Computed values

At the transition-state theory on RPBE//r2SCAN+rVV10 level, the etch step (*O)3SiF + HF(g) → (*O)2SiF2 + *OH (HF breaking the Si-O back bond, with a neighbouring group of the surface as the proton's relay) on (101) face of α-cristobalite SiO2 carrying 4.9 NH2 per nm² (supercell cross-section 1.63 nm²) (remark: r2SCAN+rVV10 missed its lab check on barriers; the surface is metastable, as it has a lower form) shows a decadic logarithm of the barrier-crossing frequency per vacant site in s⁻¹ from the gas at 1 Torr and 25 °C of -13.8, a decadic logarithm of the barrier-crossing frequency per vacant site in s⁻¹ from the gas at 1 Torr and 250 °C of -7.0, a decadic logarithm of the barrier-crossing frequency per vacant site in s⁻¹ from the gas at 1 Torr and 600 °C of -3.3, a log10 of the elementary-step rate constant in s⁻¹ from the adsorbed state at T = 25 °C of -10.3, a log10 of the elementary-step rate constant in s⁻¹ from the adsorbed state at T = 250 °C of -0.6 and a log10 of the elementary-step rate constant in s⁻¹ from the adsorbed state at T = 600 °C of 4.5.